First-principles data

At the HSE06 + transition-state theory with a kT/h prefactor level, an O₂Si≡Si• centre near the SiO2/Si(111) interface (1.4 Å into the amorphous SiO2 from interface 1, total charge 0, reaction: Si• + NH3 → Si-NH2 + H) (remark: one path at one site in one model; the bonds that change differ from those named; the released atom ends up bonded, not free; only one step of a longer route, starting from an intermediate; not checked against measurements) shows a log10(k_rev/s⁻¹) with zero-point energy correction at 125 °C of 9.9 and a log10(k_rev/s⁻¹) with zero-point energy correction at 400 °C of 11.3.
According to HSE06 + transition-state theory with a kT/h prefactor, a C dangling bond (backed by three Si) near the interface of SiO2 on the polar faces of 4H-SiC (0.8 Å into the 4H-SiC from interface 2, the C face, (000-1), of 4H-SiC against SiO2, total charge +1, reaction: C-H → bare C + H on a nearby anion) (remark: one path at one site in one model; the products have a lower arrangement; this method missed its lab check) has a log10(k_rev/s⁻¹) with zero-point energy correction at 125 °C of 7.6 and a log10(k_rev/s⁻¹) with zero-point energy correction at 400 °C of 10.0.
According to r2SCAN + transition-state theory with a kT/h prefactor, a Si dangling bond (backed by two Si and one O) near the interface of SiO2 on Si0.75Ge0.25(001) strained to Si (0.7 Å into the Si0.75Ge0.25 from interface 2, total charge 0, reaction: Si• + H2O → Si-OH + H) (remark: one path at one site in one model; the bonds that change differ from those named; the released atom ends up bonded, not free; only one step of a longer route, starting from an intermediate; not checked against measurements) has a log10(k_rev/s⁻¹) with zero-point energy correction at 125 °C of 0.4 and a log10(k_rev/s⁻¹) with zero-point energy correction at 400 °C of 5.7.